amorphous SiCN:H with a hydrogen content of 39 at.% (simulation cell Si36N22C28H54), reaction Si-N + NH3 → Si-NH2 + H-N of one molecule with one Si-N bond, at the bond with the lowest transition state found | r2SCAN+rVV10 (remark: barely checked against measurements; the glass is a bond-switching model; probably about 0.2 eV too low, to judge by coupled cluster on molecules) | barrier to reaction from the molecule's energetically most favourable state beside the bond: 1.16 eV
Ca–Sb pair (neutral atoms, isolated), lowest electronic state found, head-on collision, by centre-of-mass energy | scalar-relativistic LDA (remark: not checked against measurements) | r_min at 1000 eV: 0.603 angstrom | r_min at 3000 eV: 0.4119 angstrom
amorphous In-Ga-O with In:Ga = 1:1, O atom (bonded to 1 In and 2 Ga; 3.22 Å from the defect) at an O vacancy holding two H (charge +2; as one H on metal and a hydroxyl; the missing O was bonded to 1 In and 2 Ga; nearest metals In at 2.0 Å, Ga at 2.2 Å, Ga at 2.2 Å, Ga at 3.2 Å and In at 3.3 Å) | r²SCAN (remark: such values missed their lab check; a learned potential made the glass; the structure isn't a minimum in HSE06) | ¹⁷O quadrupolar coupling constant C_Q: 5.40 MHz | quadrupolar asymmetry parameter ηQ: 0.51
corundum-type Ga2O3, Au replacing Ga | DD-RSH-CAM | nearest-neighbor Au-O distance (charge state +2): 1.97 angstrom | magnitude of the Au displacement from its lattice site for defect charge +2: 0.16 angstrom | nearest-neighbor Au-O distance (charge state +1): 1.99 angstrom | magnitude of the Au displacement from its lattice site for defect charge +1: 0.11 angstrom | nearest-neighbor Au-O distance (charge state 0): 2.10 angstrom | magnitude of the Au displacement from its lattice site for defect charge 0: 0.01 angstrom
amorphous In-Ga-Zn oxide (In:Ga:Zn = 4:1:1), In atom (bonded to 5 O; to 6 O without the defect; 2.61 Å from the defect) at interstitial H (charge +1; as a hydroxyl; nearest metals Zn at 2.3 Å, In at 2.6 Å, Ga at 2.7 Å, In at 2.7 Å and In at 2.9 Å) | r²SCAN (remark: such values missed their lab check, which had only other elements; a learned potential made the glass; includes a lasting rearrangement of the glass) | ¹¹⁵In quadrupolar coupling constant C_Q: 201 MHz | quadrupolar asymmetry parameter ηQ: 0.31
gaseous Al(OH)⁺, doublet, cation of: hydroxoaluminium | ωB97X-D3(BJ) | ZPE correction: 0.333 eV
ZnInGaO4 in R3m, H interstitial, ordered model, charge +1, no free-carrier scattering, 1e20 defects/cm³ | HSE06 (partly with r2SCAN force constants) + T-matrix and Boltzmann transport (remark: the same calculation in r2SCAN missed its lab check on dopants that give free carriers; the defect's scattering is probably a little low; the real, disordered material conducts heat much less well; rough, as an atom is too loosely held to be harmonic) | lattice thermal conductivity perpendicular to the c axis at 300 K: 21.1 W/(m K) | lattice thermal conductivity along the c axis at 300 K: 15.4 W/(m K)
TiAl3 in I4/mmm, Pt diffusion by exchange with a vacancy, on Al's site, paired with a vacancy of Al | optB86b-vdW on r2SCAN geometries (remark: not checked against measurements; an upper bound; activation energies built on it missed their lab check) | migration energy in the (001) plane: 1.47 eV | upper bound on the 3D migration barrier: 1.87 eV | peak energy of the highest impurity–vacancy exchange step, measured from the most strongly bound impurity–vacancy pair: 1.50 eV
gaseous TiHF⁺, doublet, cation of: fluorohydridotitanium | ωB97X-D3(BJ) | ZPE correction: 0.198 eV
pristine Pt(111) compared to a-SiO2 with a surface OH density of 4.1 per nm², initial uptake of (benzene)(1,3-cyclohexadiene)ruthenium with no inhibitor, precursor at 10 Pa | transition-state theory on rev-vdW-DF2//r2SCAN+rVV10 (no better than guessing on published processes) (remark: this method missed its lab check on sticking probabilities; first steps on ideal surfaces, not a film's selectivity; one patch of a glass that a learned potential made; the limits are for a further step that takes 1 s or no time; the slab has a lower form; this approach missed its lab check on selectivity; uptake on SiO2 may be too low) | lower limit of log10 r_uptake(Pt(111)) − log10 r_uptake(SiO2) at 150 °C: 2.7 | lower limit of log10 r_uptake(Pt(111)) − log10 r_uptake(SiO2) at 250 °C: 3.2 | lower limit of log10 r_uptake(Pt(111)) − log10 r_uptake(SiO2) at 350 °C: 3.5 | maximum log10 ratio of uptake rates, Pt(111) over SiO2, at 150 °C (upper bound): 6.0 | maximum log10 ratio of uptake rates, Pt(111) over SiO2, at 250 °C (upper bound): 8.6 | maximum log10 ratio of uptake rates, Pt(111) over SiO2, at 350 °C (upper bound): 10.2
surface step MoCl4* + Al* → MoCl3* + AlCl* on the (110) face of molybdenum | harmonic transition-state theory on rev-vdW-DF2 (remark: this method missed its lab check on barriers; the saddle is only one stage's, and another may be higher; DFT didn't follow the whole path) | log10 k_fwd (s⁻¹ per site, unit coverages) at 200 °C: 7.2 | log10 k_fwd (s⁻¹ per site, unit coverages) at 300 °C: 8.2 | log10 k_fwd (s⁻¹ per site, unit coverages) at 400 °C: 8.9 | log10 of the reverse reaction rate per site in s⁻¹ at unit coverages and 300 °C: 12.5
oxygen vacancy near the a-Al2O3/a-InGa3Zn2O8 interface, 6.7 Å into the amorphous InGa3Zn2O8 from interface 2, total charge 0, reaction: the O vacancy + H2 → 2 H on its cations | r²SCAN (remark: one path at one site in one model; only H's modes are counted; not checked against measurements) | zero-point vibrational energy (ZPVE) correction to the forward barrier height, with H: -0.127 eV | zero-point energy contribution to the forward reaction barrier for deuterium: -0.090 eV | zero-point vibrational energy correction to the reverse activation barrier, ordinary hydrogen (¹H): -0.085 eV | zero-point energy correction to the reverse barrier for deuterium: -0.060 eV | zero-point energy correction to the reaction energy, with hydrogen: -0.041 eV | ZPE(final state) − ZPE(initial state), D isotope: -0.029 eV
O–Te pair (neutral atoms, isolated), lowest electronic state found, spin-unrestricted | scalar-relativistic Hartree-Fock (remark: unlike r2SCAN's) | N↑ − N↓ at 0.4 Å separation: 2
4H-SiC, Cl replacing C, on the hexagonal site of C, net spin 0 μB at charge +3 and 1 μB at charge +2, in a metastable form at charge +3 | r²SCAN | configuration coordinate displacement ΔQ for the +3/+2 transition: 1.35 amu^½ Å | largest single-atom relaxation between charge states +3 and +2: 0.23 angstrom
Re in P6_3/mmc, Se on Re's site at the I2 stacking fault on (0001) | r²SCAN (remark: this method missed its lab check; the reference site may not be converged) | Δγ per 1% of sites (dilute random solution estimate): 23.6 mJ/m²
pyrite-type PtBi2 in Pa-3, r2SCAN structure | r2SCAN+SOC + Boltzmann transport with a constant relaxation time (remark: the same calculation in r2SCAN missed its lab check on Hall coefficients for a constant mean free path; without dispersion, so weakly bound layers or chains may lie too far apart; the mean Hall coefficient's sign depends on the scattering that is assumed) | low-field Hall coefficient R0 at T = 295 K: 25.9 ×10⁻¹⁰ m³/C